Computed values

crystal	space group	system	method	remark	result
luzonite Ga3AlAs4	P-43m	interstitial Pd, an ordered alloy	DD-RSH-CAM	-	closest palladium–aluminum distance, charge state +1 2.54 angstrom; closest palladium–aluminum distance, charge state 0 2.44 angstrom
zinc-blende AlP	No. 216	Pd interstitial	r2SCAN meta-GGA	this charge state isn't settled	closest palladium–aluminum distance, charge state +2 2.53 angstrom